First-principles data

compound & space group & case & method & remark & result \\
\hline
kotulskite (PdTe) & P63/mmc & Li substituting for Pd, 1 in 16 & r²SCAN & - & unit-cell edge length a 4.186 Å; lattice parameter c 5.738 Å; mean distance between the dopant and its 8 nearest neighbours 2.851 Å; change in cell volume per atom 0.227 % \\
TiTaPt$_2$Al$_4$ & Pmm2, orthorhombic & neutral $\mathrm{V_{Pt}}$ defect (next to 6 Al, 2 Pt, 2 Ta and 2 Ti), 32-atom supercell & r²SCAN & - & avg. 1NN radial relaxation around the defect (+ outward, − inward) -0.009 Å; greatest distance moved by any host atom 0.107 Å \\
SrCd$_2$Ge$_2$ & I4/mmm, tetragonal & (100) facet, film 8.9 angstroms in thickness & HSE & - & vacuum work function 3.3 eV \\
SnGe & Cm, monoclinic & $\mathrm{As_{Ge}}$ defect (next to 2 Ge and 2 Sn), on 1 of 18 sublattice sites & r²SCAN & - & ΔE$_{sub}$ 0.2 eV \\
CaYS$_2$ & P6$_3$/mmc, hexagonal & $\mathrm{Sr_{Ca}}$ defect, on 1 of 8 sublattice sites & mBEEF & - & density of states within about 0.4 eV of the Fermi energy 0.345 states/eV per atom \\
Pb3SnS2Se2 & P4/mmm & (110) surface, 8.9 Å film & HSE & - & calculated direct gap E$_g$,dir 1.067 eV \\
W$_2$STe$_3$ & Pm, monoclinic & $\mathrm{Sb_{W}}$ defect (site 2 of 4), 12.5% Sb doping & rev-vdW-DF2 & - & density of states within about 0.4 eV of the Fermi energy 0.378 states/eV per atom \\
Ga2SiTe & I-42d & - & r²SCAN & - & C33 92.50 GPa; C44 44.69 GPa; Poisson's ratio (Hill) 0.242; aggregate compressional wave velocity V$_P$ 4.694 km/s; transverse elastic wave velocity in the polycrystal 2.737 km/s; elastic-constant Debye temperature T$_D$ 305.9 K \\
ZrPd2O6 & P-31m & Pt substituting for Pd, 1 in 6 & mBEEF & doubtful: it includes the strain energy of another functional's geometry & ΔE$_{sub}$ -0.1 eV \\
Ba12Sr10CaMg & C2/m & - & EV93 & - & density of states within about 0.4 eV of the Fermi energy 1.591 states/eV per atom \\
Y$_8$Si$_3$PTe$_4$ & R-3m, rhombohedral & neutral $\mathrm{Si_{i}}$ defect, 32 atoms per supercell, pure elements as reference & PET-OMat-S (machine-learned potential) & - & E$_f$ 2.0 eV \\
HfZrAg & I4mm, tetragonal & (100) facet, film 8.0 angstroms in thickness & r2SCAN+D3(BJ)-ATM+SOC & - & density of states within about 0.2 eV of the Fermi energy 0.960 states/eV per atom \\
Li2GeZrSe4 & #10 & Sb dopant on a Se site (next to 1 Ge, 3 Li and 2 Zr), 1 in 16 & GGA-PBEsol & - & density of states within about 0.4 eV of the Fermi energy 0.181 states/eV per atom \\
MnCoPt$_2$Ni$_2$ & P2/m, monoclinic & (001) facet, film 12.7 angstroms in thickness & HSE & doubtful: it includes the strain energy of another functional's geometry & surface energy σ 1.3 J m-2 \\
IrPS$_3$Se & C2/m, monoclinic & freestanding sheet, 2 monolayers & TASK & - & calculated direct gap E$_g$,dir 2.050 eV \\
titanium monoselenide (TiSe) & Pnma, orthorhombic & (110) facet, film 6.0 angstroms in thickness & r2SCAN+SOC & - & density of states within about 0.2 eV of the Fermi energy 0.687 states/eV per atom \\
Cu3Au-type NbIr$_3$ & - & $\mathrm{Sb_{Ir}}$ defect, on 1 of 24 sublattice sites & rev-vdW-DF2 & - & density of states within about 0.4 eV of the Fermi energy 0.425 states/eV per atom \\
vacancy-ordered double perovskite Cs2TeCl6 & Fm-3m & (111) surface, 6.0 Å film & r²SCAN & - & surface energy σ 0.1 J m-2 \\
KTiS$_2$ & R3m, rhombohedral & neutral $\mathrm{V_{K}}$ defect, 28-atom supercell & r²SCAN & - & density of states within about 0.4 eV of the Fermi energy 0.660 states/eV per atom \\
Sc2NO & C2/c & (001) surface, 6.7 Å film & r²SCAN & - & surface energy σ 1.4 J m-2 \\
Nb$_3$W & R-3m, rhombohedral & neutral $\mathrm{W_{Nb}}$ defect, 32-atom supercell, Nb-rich conditions & DFT-LDA & doubtful: it includes the strain energy of another functional's geometry & E$_f$ 0.0 eV \\
FeCo5Ni2 & I4/mmm & (100) surface, 8.7 Å film & HSE & - & maximum site-projected spin moment 3.313 μB \\
Sc$_3$Se$_2$S$_2$ & C2/m, monoclinic & - & WC & - & calculated energy band gap 0.0 eV \\
K$_2$Ca$_2$PAs & P4mm, tetragonal & $\mathrm{Si_{As}}$ defect, on 1 of 4 sublattice sites & r²SCAN & - & ΔE$_{sub}$ 3.2 eV \\